Simulation summary

Mo₂As₂P in Imm2, orthorhombic; r2SCAN+D3(BJ)-ATM; ΔE_f: -0.36 eV per atom
VWTa₂S₈ in P3m1, trigonal, neutral v_S (site 1 of 8), 36-atom cell, chemical potentials of the pure elements; rVV10; formation energy: 2.96 eV
Al₂Ir₆B in Fm3̄m, cubic, (111)-oriented surface, 4.5 Å thick film; PBEsol; surface energy per unit area: 2.58 J/m²
La8Pt4Pd12Al15Ni in I-4m2; r2SCAN; unit-cell edge length a: 8.743 Å; unit-cell parameter c: 20.45 Å
Zn₃Zr₂Hf in P4/mmm, tetragonal, (101)-oriented surface, 12.4 Å thick film; HSE06 (remark: doubtful: it includes the strain energy of another functional's geometry); surface energy per unit area: 2.01 J/m²
Sr2NiCuSb2 in P-6m2, neutral Sb vacancy (next to 3 Cu), 24-atom cell; PBEsol (remark: doubtful); density of states N(E) averaged over approximately E_F ± 0.4 eV: 0.438 states/eV per atom
AuCuCs₂Cl₆ in I4/mmm, tetragonal, (100)-oriented surface, 14.2 Å thick film; optB88-vdW; E_vac − E_VBM: 6.10 eV
IrO2 in Pa-3, Ge substituting for O, 1 in 32; PBEsol; substitution energy E_sub: 3.83 eV